Calculated properties

Within PBEsol on HSE06 geometries, an Al substitutional on Ge complexed with a N substitutional on O (AlGe–NO) in alpha-quartz germanium(IV) oxide in P3121 (charge 0, spin 1, about C1 symmetry, nucleus: Ge with 3 O at 1.73 Å and 1 N at 1.88 Å, 1.88 Å from the atom with the most spin) is found to have a germanium-73 quadrupole coupling constant (QCC) of -17.5 MHz and a net unpaired spin inside the atomic Voronoi polyhedron of 0.002 electrons.